{"compound": "isolated neutral Ar–Ti diatomic system", "system": "lowest electronic state found, relative to the separate atoms", "method": "scalar-relativistic CCSD(T)", "remark": "not checked against measurements", "energy relative to the separated atoms at R = 1.2 Å [eV]": 40.55, "energy relative to the separated atoms at R = 1.3 Å [eV]": 28.29, "energy relative to the separated atoms at R = 1.4 Å [eV]": 19.76, "energy relative to the separated atoms at R = 1.5 Å [eV]": 13.77, "energy relative to the separated atoms at R = 1.6 Å [eV]": 9.547, "energy relative to the separated atoms at R = 1.8 Å [eV]": 4.540}
{"compound": "isolated neutral Ti–V diatomic system", "system": "lowest electronic state found, relative to the separate atoms", "method": "scalar-relativistic ωB97M-V", "remark": "not checked against measurements", "energy relative to the separated atoms at R = 0.2 Å [eV]": 9581.4, "energy relative to the separated atoms at R = 0.25 Å [eV]": 5975.8, "energy relative to the separated atoms at R = 0.3 Å [eV]": 3872.6, "energy relative to the separated atoms at R = 0.35 Å [eV]": 2591.9, "energy relative to the separated atoms at R = 0.4 Å [eV]": 1801.7, "energy relative to the separated atoms at R = 0.45 Å [eV]": 1300.7}